Computed values

the reaction CH3OH* → CH3O* + H* on Ir(211) precovered with 1.6 hfac per nm², 1.82 nm² cell, hfac: hexafluoroacetylacetonate
functional: RPBE//rev-vdW-DF2
remark: the clean surface's cell may differ in width
transition-state energy relative to that on the clean surface, both referenced to the gas phase: -0.30 eV

GeAsSe [Pnna, #52], Si interstitial, with the pure elements as reservoirs
functional: HSE06
remark: a lower state may be missing; not checked against measurements
energy of formation for net charge +4 with the electron chemical potential at the VBM: 0.30 eV
energy of formation for net charge +2 with the electron chemical potential at the VBM: 0.47 eV
energy of formation for net charge -2 with the electron chemical potential at the VBM: 5.68 eV

gas-phase ion-pair formation e⁻ + ScCp2(SH) → ScCp(SH)⁺ + Cp⁻ + e⁻
functional: r2SCAN-D4//ωB97X-D3(BJ)
remark: not checked against measurements
thermodynamic threshold energy at 0 K: 8.42 eV

RhH(PF3)4 adsorbed on H-precovered Rh(111) with 7.6 H atoms per nm², 1.57 nm² cell
functional: RPBE//rev-vdW-DF2
remark: the same calculation in rev-vdW-DF2 missed its lab check on clean surfaces
E_ads (negative if bound): 1.19 eV

ordered Hf0.5Zr0.5O2 [Pc, #7], defect pair of Si substituting for Hf and a native O interstitial, polar orthorhombic phase, Hf and Zr in alternate (001) planes, charge -1, spin 1/2, about C1 symmetry, nucleus: O with 2 Zr at 2.03 to 2.18 Å and 1 Hf at 2.12 Å, 4.57 Å from the atom with the most spin
functional: r2SCAN on HSE06 geometries
remark: this charge is never the stable one
quadrupolar coupling constant χ of oxygen-17: 1.40 MHz
atomic spin population (Voronoi partitioning): 0.021 electrons

amorphous oxide of In and Ga in the atomic ratio 1:2, Ga atom (bonded to 4 O; 2.52 Å from the defect) at interstitial H (charge +1; as a hydroxyl; nearest metals Ga at 2.5 Å, Ga at 2.6 Å, Ga at 2.8 Å, Ga at 2.9 Å and In at 3.1 Å)
functional: r2SCAN
remark: such values missed their lab check; a learned potential made the glass; includes a lasting rearrangement of the glass
nuclear quadrupole coupling constant C_Q of ⁷¹Ga: -15.9 MHz
quadrupolar asymmetry parameter ηQ: 0.70

α-cristobalite SiO2(101) with 4.9 single silanols per nm², gain peak (mostly the O-H stretch of OH bonded to Si) in the infrared difference spectrum (after less before, reacting groups only, field normal to the surface, 20 cm-1 line width) of the step La-O-H* + HfCl4 → La-O-HfCl3* + HCl (earlier: LaCp3 binds at O-H and loses Cp as CpH, then H2O replaces the grafted group's Cp with OH, releasing CpH (twice)), 1.6 nm² cell
functional: r2SCAN+rVV10
remark: such values missed their lab check in r2SCAN+rVV10; other bonds also changed, which the equation doesn't show; the product may have lower forms
ω_harm: 3809 cm⁻¹

O2 adsorbed on the bare a-Al2O3 surface (a = amorphous), coverage 0.90 per nm², intact
functional: rev-vdW-DF2//r2SCAN+rVV10
remark: not checked against measurements; one small patch, and a learned potential made the glass
adsorption energy E_ads (negative = exothermic): -0.22 eV

magnesia [Fm-3m, #225], Nb substituting for Mg, charge +3
functional: PBEsol (partly with r2SCAN force constants) + T-matrix
remark: not checked against measurements; the defect's scattering is probably a little low; a charged defect's resonance can depend on the cell's size
lowest phonon scattering resonance frequency (sharp or broad) from phase-shift analysis: 4.9 THz

hydroxylated monoclinic HfO2(-111), with 2.3 terminal OH and 2.3 bridging OH per nm², band of the bend of CH bonded to two C and Ru (mixed with the C-C stretch of CH bonded to two C and Ru; the 4th highest in wavenumber of 6 such; 2 modes per cell) at the reacting site after the step O-H* + RuCp2 → O-Ru(C5H5)* + CpH, 1.3 nm² cell
functional: PBEsol
remark: such values missed their lab check in r2SCAN+rVV10; the product may have lower forms
intensity-weighted mean harmonic frequency: 985 cm⁻¹

CH3C(C)C(C)CH3 on Si-precovered (14.4 Si/nm²) Ru/Si-terminated CsCl-type RuSi(110), 0.97 nm² cell
functional: rev-vdW-DF2
remark: the surface itself rearranges; the layer rearranges into a higher form than its reference, and a lower one may exist
shortest C–Si bond length between adsorbate and surface: 1.89 Å
longest intra-adsorbate C-C bond length: 1.52 Å

gaseous HfF2, name: hafnium difluoride
functional: binary-encounter-Bethe (BEB) theory on G0W0 levels//ωB97X-D3(BJ)
remark: not checked against measurements; the spin-orbit correction may lower a closed shell slightly too much
peak value of the total electron ionisation cross-section Q_ion: 7.18 Å²
electron kinetic energy at the ionisation cross-section peak (E_peak): 82 eV

unpassivated Ge(100) reconstructed into asymmetric dimers with p(2×2) periodicity, band of the Ge-O stretch of O bonded to Ge and Mo (one mode per cell) at the reacting site after the step MoO2Cl* → MoO2* + Cl* (earlier: MoO2Cl2 dissociates at its bond to Cl), 1.3 nm² cell
functional: PBEsol
remark: the product may have lower forms
ω_harm: 469 cm⁻¹

zinc-blende Si0.5Ge0.5 [F-43m, #216], Au substituting for Si, an ordered alloy, net spin 2 μB at charge +1 and 1 μB at charge 0
functional: r2SCAN
remark: the spin is unsure; a lower electronic state was found; such energies were too low in their lab check
vertical emission energy for radiative electron capture at charge state +1: 0.67 eV
vertical photoionisation energy for hole release from charge state +1: 0.10 eV

O vacancy with 2 N in place of 2 O beside it near the interface of amorphous Al2O3 on bixbyite In2O3(001), 0.0 Å into the bixbyite In2O3 from interface 1
functional: HSE06
remark: one site in one model; involves a charge at which two N have bonded as N2 or its anion; includes a wider rearrangement of the stack; this method missed its lab check
EV-referenced ε(+6/+4) of bixbyite In2O3: 1.18 eV

cubic aluminium antimonide, P substituting for Al, charge +1, 1 unpaired electron, no free-carrier scattering, 1e20 defects/cm³
functional: r2SCAN + T-matrix and Boltzmann transport
remark: this method missed its lab check on dopants that give free carriers; leaves out scattering by the defect's spin or reorientation
average phonon-defect scattering rate at 0.5 THz due to the mass difference only: 7.3e-05 ns⁻¹
average phonon-defect scattering rate at 1 THz due to the mass difference only: 0.0015 ns⁻¹
average phonon-defect scattering rate at 1.5 THz due to the mass difference only: 0.016 ns⁻¹
average phonon-defect scattering rate at 2 THz due to the mass difference only: 0.084 ns⁻¹
average phonon-defect scattering rate at 3 THz due to the mass difference only: 0.090 ns⁻¹

amorphous oxide of In and Zn in the atomic ratio 1:5, O atom (bonded to 2 In and 2 Zn; 3.06 Å from the defect) at an O vacancy (charge 0; the missing O was bonded to 2 In and 2 Zn; nearest metals In at 1.2 Å, Zn at 2.0 Å, In at 2.5 Å, Zn at 2.7 Å and Zn at 3.6 Å)
functional: r2SCAN
remark: such values missed their lab check; a learned potential made the glass; the sign means little, as η is near 1
¹⁷O C_Q: 1.84 MHz
quadrupolar asymmetry parameter ηQ: 0.90

rutile GeO2 [P42/mnm], Ga on Ge's site, charge 0, spin 1/2, about Cs symmetry, nucleus: Ge with 6 O at 1.83 to 1.97 Å, 1.97 Å from the atom with the most spin
functional: DD-PBE0 on HSE06 geometries
nuclear quadrupole coupling constant CQ of ⁷³Ge: 23.1 MHz
atomic spin population (Voronoi partitioning): -0.008 electrons

reaction Co(tmeda)(C2H5)Cl* → Co(tmeda)(C2H4)Cl* + H* on Co(0001), tmeda: tetramethylethylenediamine
functional: RPBE//rev-vdW-DF2
remark: this method puts whole depositions too far uphill; a bond is so stretched that an adsorbate may be little more than its pieces
reaction energy at infinite separation of the adsorbed species: 0.18 eV

HfO2 with the monoclinic P21/c structure and dual cation substitution by Sr (3.12%) and W (3.12%), stress-free, one quasi-random Hf30SrWO64 cell
functional: LDA
remark: not checked against measurements
energy difference from the polar Pca2_1 phase, E − E(Pca2_1): -40.7 meV per formula unit

amorphous oxide of In and Ga in the atomic ratio 1:1, O atom (bonded to 1 In and 2 Ga; 3.64 Å from the defect) at an O vacancy (charge +2; the missing O was bonded to 4 In; nearest metals In at 2.1 Å, In at 2.2 Å, In at 2.2 Å, In at 2.2 Å and Ga at 3.4 Å)
functional: r2SCAN
remark: such values missed their lab check; a learned potential made the glass
¹⁷O C_Q: 3.72 MHz
quadrupolar asymmetry parameter ηQ: 0.69

next CH3 adsorbed on the (10-15) face of ruthenium with an existing adlayer of 7.4 CH3/nm², 1.35 nm² cell
functional: rev-vdW-DF2
shortest C–Ru bond length between adsorbate and surface: 2.15 Å
shortest H–Ru bond length between adsorbate and surface: 2.00 Å
largest C-H bond length inside the adsorbate: 1.14 Å

aluminium arsenide [F-43m, #216], cleavage along the (111) plane, cut between atomic planes 2.46 Å apart, with Al outermost on one side and As on the other
functional: r2SCAN
normal traction Tn at rigid opening δ = 1.05 Å: 16.6 GPa
normal traction Tn at rigid opening δ = 1.4 Å: 13.5 GPa
normal traction Tn at rigid opening δ = 1.9 Å: 6.92 GPa
normal traction Tn at rigid opening δ = 2.6 Å: 2.83 GPa
normal traction Tn at rigid opening δ = 3.6 Å: 0.56 GPa

aqueous cleavage of the Si-O bond of Si(OH)3-OAl(OH)3⁻ (a cluster model of a silicate of Al) by water (helped by H3PO4), 3 further explicit waters, etchant at 1 mol/L, associative path
functional: ωB97M-V/SMD//B3LYP-D4
remark: this method missed its lab check; includes the metal's uptake of water; the metal may hold too few waters; forms with a further bridge, which can be much lower, were left out
E_elec(RC) rel. to isolated reactants: -96.6 kJ/mol
relative electronic energy of TS1 (Si–O formation and H transfer, separated reactants set to zero): -20.6 kJ/mol
electronic energy of the adduct intermediate IM2 with respect to the separated reactants: -52.9 kJ/mol

Al2O3 on GaN(0001), Ga atom (bonded to 2 O at 1.90 to 2.04 Å and 2 N at 1.92 to 1.93 Å; bonded to the added O; 0.8 Å into the GaN from the interface at the Ga face (0001) of GaN) at an N vacancy with added O (charge +1; 1.5 Å into the GaN from the interface at the Ga face (0001) of GaN) in a stack
functional: HSE06
remark: one small model of the interface; the glass has partly ordered
gallium partial atomic charge (IAO scheme, ground state): 1.00 e

reaction MoO2(acac)2* → MoO2(CH3C(O)CHC(CH2)O)(acac)* + H* on Mo(321) precovered with 5.4 CH3 per nm², 1.67 nm² cell, acac: acetylacetonate
functional: harmonic transition-state theory on optB88-vdW//rev-vdW-DF2
remark: the same calculation in rev-vdW-DF2 missed its lab check on clean surfaces' barriers; a stray imaginary mode, so a lower structure may lie near; the layer rearranges into a higher form than its reference, and a lower one may exist; the search may have missed a lower arrangement of the layer; may be too fast, as any rise to the separated fragments isn't counted
log10 of the reactive sticking coefficient at 300 °C, neglecting site blocking by the layer: 0.0

cluster of 2 Pt atoms on a MoTe2 monolayer, lowest form found, unreacted with the surface
functional: PBEsol
remark: the same calculation in r2SCAN+rVV10 missed its lab check
energy gain per atom on clustering of isolated adatoms (positive if clustering is favorable): 0.00 eV
ΔE for detaching one adatom to infinite separation on the surface: 0.00 eV
E_form per atom (vs. bulk metal): 2.42 eV

substitutional Ir at a top-layer Al site of the Al-terminated Al3Ti(110) surface
functional: rev-vdW-DF2
vertical position of Ir above the clean surface's outermost atoms: -0.22 Å
Ir offset from the lattice site: 0.22 Å
Ir–Al NN distance: 2.46 Å
Ir–Ti NN distance: 2.68 Å
Bader charge of the iridium atom: -2.60 e
maximum displacement of the host atoms: 0.13 Å

AlI2 + NiCl2 → AlClI2 + NiCl reaction with all species adsorbed on Al-terminated NiAl(100)
functional: harmonic transition-state theory on optB88-vdW//rev-vdW-DF2
remark: the same calculation in rev-vdW-DF2 missed its lab check on barriers; an adsorbate has partly split
log10 k_fwd (s⁻¹ per site, unit coverages) at 200 °C: 7.8
log10 k_fwd (s⁻¹ per site, unit coverages) at 300 °C: 8.6
log10 k_fwd (s⁻¹ per site, unit coverages) at 400 °C: 9.2

amorphous indium gallium zinc oxide with an atomic ratio of In:Ga:Zn = 1:3:2, O atom (bonded to 1 In, 1 Ga and 2 Zn; 2.88 Å from the defect) at interstitial H (charge +1; as a hydroxyl; nearest metals Ga at 2.3 Å, Ga at 2.4 Å, Zn at 2.5 Å, Zn at 2.9 Å and Ga at 3.1 Å)
functional: r2SCAN
remark: such values missed their lab check; a learned potential made the glass; includes a lasting rearrangement of the glass
¹⁷O C_Q: -1.45 MHz
quadrupolar asymmetry parameter ηQ: 0.37

unmodified nickel (111), ordered monolayer of the phosphonic acid C6H7O3P (R-PO(OH)2 → RPO3* + H2, R = phenyl)
functional: optB88-vdW on rev-vdW-DF2 geometries
remark: not checked against measurements; a small difference, which magnifies errors
reaction energy per additional molecule as coverage goes from 3.21 to 3.85 nm⁻² (negative if favourable): -2.1 eV
reaction energy per additional molecule as coverage goes from 3.85 to 4.81 nm⁻² (negative if favourable): -1.3 eV

2H-aluminium nitride, Tc substituting for Al, charge -1, spin 5/2, about C3v symmetry, nucleus: Tc with 4 N at 2.14 to 2.15 Å, part of the defect and with the most spin
functional: DD-PBE0 on HSE06 geometries
remark: transition-metal guests' couplings missed their lab check; the orbital term is left out, and may be large
⁹⁹Tc Fermi contact coupling: -259 MHz
technetium-99 anisotropic hyperfine coupling b (A∥ = a + 2b): 0.36 MHz